Calculated properties

| Formula | Space group | Case | Method | Remark | Result |
|---|---|---|---|---|---|
| monoclinic hafnium oxide | P21/c, no. 14 | hafnium-site iridium (Ir_{Hf}), total spin moment of 0 μB in the -5 charge state and 1 μB in the -6 charge state, with a metastable structure in the -5 charge state | DFT-HSE06 | the same atoms are lower as another defect; an unsure charge correction; such energies were too low in their lab check | Franck-Condon photoionization energy for electron release from charge -6 1.49 eV |
| beta-silicon nitride | P63/m, no. 176 | nitrogen-site sulfur (S_{N}), 3-coordinate N site, mean N–Si bond length 1.73 Å, spin-only moments 0 μB (charge +1) and 1 μB (charge 0) | DFT-r2SCAN | one charge is never the lowest (negative U); such energies were too low in their lab check | Franck-Condon photoionization energy for electron release from charge 0 4.17 eV; vertical optical emission energy, defect to valence band, charge 0 before capture 0.82 eV |
| low quartz (silica) | - | interstitial nitrogen (N_{i}), total spin moment of 1 μB in the -2 charge state and 0 μB in the -3 charge state, with a metastable structure in the -3 charge state | HISS | one charge is never the lowest (negative U); an unsure charge correction; such values missed their lab check | Franck-Condon photoionization energy for electron release from charge -3 3.69 eV; vertical optical emission energy, defect to valence band, charge -3 before capture 5.29 eV |
| α-alumina | R-3c, no. 167 | aluminum-site iridium (Ir_{Al}), spin magnetic moments of 1 and 2 μB in charge states -1 and -2, respectively | DFT-r2SCAN | one charge is never the lowest (negative U); the spin is unsure; such energies were too low in their lab check | Franck-Condon photoionization energy for electron release from charge -2 2.69 eV; vertical optical emission energy, defect to valence band, charge -2 before capture 4.46 eV |
| wurtzite GaN | P63mc | vacancy of N next to interstitial H, net spin 0 μB at charge +2 and 1 μB at charge +1 | DFT-r2SCAN | one charge is never the lowest (negative U); such energies were too low in their lab check | Franck-Condon photoionization energy for electron release from charge +1 1.69 eV; vertical optical emission energy, defect to valence band, charge +1 before capture 0.68 eV |
| monoclinic gallium oxide | - | oxygen-site tellurium (Te_{O}), 3-coordinate O site, mean O–Ga bond length 1.91 Å, spin-only moments 1 μB (charge +5) and 0 μB (charge +4) | DFT-r2SCAN | it has rearranged away from the named sites; one charge is never the lowest (negative U); the same atoms are lower as another defect; an unsure charge correction; the host also self-traps holes; such energies were too low in their lab check | vertical optical ionization energy, hole to the valence band, initial charge state +5 1.51 eV |
| monoclinic zirconia | - | oxygen-site sulfur (S_{O}), 3-coordinate O site, mean O–Zr bond length 2.09 Å, spin-only moments 0 μB (charge +2) and 1 μB (charge +1) | DFT-r2SCAN | it has rearranged away from the named sites; one charge is never the lowest (negative U); the host also self-traps holes; such energies were too low in their lab check | vertical optical ionization energy, hole to the valence band, initial charge state +2 3.77 eV |
| c-silicon | - | indium-vacancy complex (In_{Si}–V_{Si}), spin magnetic moments of 2 and 1 μB in charge states -1 and -2, respectively | HISS | it has rearranged away from the named sites; the spin is unsure; such values missed their lab check | Franck-Condon photoionization energy for electron release from charge -2 0.11 eV; vertical optical emission energy, defect to valence band, charge -2 before capture 1.31 eV |
| InGaZnO4 (IGZO) | P2/m, no. 10 | gallium-site antimony (Sb_{Ga}), cation-ordered structure, total magnetic moment 1 μB for q = +1 and 0 μB for q = 0 | HISS | one charge is never the lowest (negative U); such values missed their lab check | Franck-Condon photoionization energy for electron release from charge 0 2.44 eV; vertical optical emission energy, defect to valence band, charge 0 before capture 1.60 eV |
| bixbyite In2O3 | Ia-3 | Be on In's site, on the In site with 6 O neighbours at a mean 2.19 Å, net spin 1 μB at charge 0 and 0 μB at charge -1 | DFT-r2SCAN | the same atoms are lower as another defect; the host also self-traps holes; such energies were too low in their lab check | vertical optical ionization energy, hole to the valence band, initial charge state 0 1.44 eV |
| 2H-aluminum nitride | - | nitrogen-on-aluminum antisite (N_{Al}), spin magnetic moments of 1 and 2 μB in charge states -1 and -2, respectively | DFT-HSE06 | such energies were too low in their lab check | Franck-Condon photoionization energy for electron release from charge -2 3.71 eV; vertical optical emission energy, defect to valence band, charge -2 before capture 1.89 eV |